DFT results

monoclinic InGa$_{3}$N$_{4}$(010) [wurtzite (11-20)]/tetragonal ZnSiAs$_{2}$(100) interface by r²SCAN+rVV10 -> work of interfacial separation 1.15 J m-2, shortest interatomic distance across the interface 1.79 angstrom, dipole potential step across the interface -0.701 eV
orthorhombic LaAsTe(001)/cubic CaS(100) interface by r²SCAN+rVV10 -> work of interfacial separation 0.802 J m-2, shortest interatomic distance across the interface 2.97 angstrom, dipole potential step across the interface 0.732 eV
Im-3m Ta(110) on I4/mmm Dy2O2Te(101) by r²SCAN+rVV10 (remark: this method failed a lab check: work of separation) -> work of interfacial separation 1.36 J m-2
cubic YB$_{6}$(111)/cubic YPt$_{3}$(111) interface by r²SCAN+rVV10 -> work of interfacial separation 4.37 J m-2, shortest interatomic distance across the interface 2.23 angstrom, CPD -0.171 eV
orthorhombic V$_{3}$B$_{4}$(001)/rhombohedral Ni$_{3}$Se$_{2}$(10$\bar{1}$1) interface by r²SCAN+rVV10 -> work of interfacial separation 3.39 J m-2, shortest interatomic distance across the interface 2.22 angstrom, CPD -0.471 eV
P4/nmm SrTiN2(001) on Pnma CuSbS2(001) by r²SCAN+rVV10 -> work of interfacial separation 0.823 J m-2, shortest interatomic distance across the interface 1.91 angstrom, dipole potential step across the interface -1.52 eV
cubic Ni$_{3}$Si(110)/hexagonal Ru(10$\bar{1}$1) interface, coincidence cell 3 by r²SCAN+rVV10 -> work of interfacial separation 5.16 J m-2, shortest interatomic distance across the interface 2.37 angstrom, CPD -0.428 eV
cubic Mg$_{2}$Sn(111)/tetragonal CuGaS$_{2}$(101) interface, coincidence cell 2 by r²SCAN+rVV10 -> work of interfacial separation 0.785 J m-2, shortest interatomic distance across the interface 2.40 angstrom, dipole potential step across the interface -1.09 eV